DFT results

Task: estimate the PW91 result for tetragonal Ni$_{2}$BaAs$_{2}$ (at 16 GPa).
Answer: electronic density of states at the Fermi level N(E$_{F}$) 0.534 states/eV per atom

Q: What does DFT-PBEsol give for BiHgCs$_{2}$F$_{6}$ (Fm$\bar{3}$m) (at 3 GPa)?
A: The electronic density of states at the Fermi level N(E$_{F}$) is 0.329 states/eV per atom.

Q: What does TPSS give for NbWS3Se (P3m1)?
A: The electronic density of states at the Fermi level N(E$_{F}$) is 0.441 states/eV per atom.

Q: What does r2SCAN+rVV10 give for Hf$_{3}$SrO$_{6}$ (P4/mmm)?
A: The electronic density of states at the Fermi level N(E$_{F}$) is 0.536 states/eV per atom.

Q: What does DFT (LDA) give for Co$_{2}$Nb (Fd$\bar{3}$m)?
A: The electronic density of states at the Fermi level N(E$_{F}$) is 1.484 states/eV per atom.

Task: estimate the GFN1-xTB (tight binding) result for Si$_{2}$GeC (P6$_{3}$mc) (+1.5% biaxial strain in the (0001) plane).
Answer: electronic density of states at the Fermi level N(E$_{F}$) 0.047 states/eV per atom, E$_{strained}$ − E$_{unstrained}$ 4.995 meV atom⁻¹ and average in-plane normal stress (+ tensile, − compressive) 3.138 GPa

Q: What does DFT-PBE give for rocksalt ZnTe (Fm$\bar{3}$m)?
A: The electronic density of states at the Fermi level N(E$_{F}$) is 0.570 states/eV per atom, the mean Fermi speed is 5.789 10⁵ m/s, the Hill shear modulus is 22.13 GPa, the Young's modulus E in the Hill approximation is 58.41 GPa, the elastic constant C$_{11}$ is 92.14 GPa and the elastic constant C$_{12}$ is 34.88 GPa.
As measured, ZnTe (F-43m) has a shear modulus of 23.5 GPa and a Young's modulus of 61 GPa (literature aggregate value).

Q: What does WC give for FeCo (Cmm2) (+1.5% biaxial strain in the (010) plane)?
A: The electronic density of states at the Fermi level N(E$_{F}$) is 1.004 states/eV per atom, the electron spin polarization in an energy window around E$_{F}$ is -65.34 % and the maximum local spin moment is 2.578 μ_B.
In the lab, unstrained Fe0.5Co0.5 (B2, Pm-3m) shows an ordered moment of 3 μB (for Fe, ordered alloy, approximate value, polarised neutron diffraction).

Task: estimate the RPBE result for Ga$_{2}$TeS (R$\bar{3}$m).
Answer: electronic density of states at the Fermi level N(E$_{F}$) 0.427 states/eV per atom and mean Fermi speed 9.429 10⁵ m/s

Task: estimate the DFT (r2SCAN) result for Al$_{2}$GaRu$_{2}$Pt (Cmmm) (on the lattice of PtNi2GaAl2).
Answer: electronic density of states at the Fermi level N(E$_{F}$) 0.196 states/eV per atom

Q: What does WC give for rocksalt CuO (at 8 GPa)?
A: The electronic density of states at the Fermi level N(E$_{F}$) is 0.682 states/eV per atom and the mean Fermi speed is 4.894 10⁵ m/s.

Task: estimate the DFT-PBEsol result for TiN.
Answer: electronic density of states at the Fermi level N(E$_{F}$) 0.411 states/eV per atom, mean Fermi speed 7.285 10⁵ m/s, Hill shear modulus 204.3 GPa, Young's modulus E in the Hill approximation 499.8 GPa, elastic constant C$_{11}$ 649.0 GPa and elastic constant C$_{12}$ 126.9 GPa
Experiment gives it a shear modulus of 192 GPa (cubic), a Young's modulus of 350 GPa, a C11 of 625 GPa (cubic) and a C12 of 171 GPa (cubic).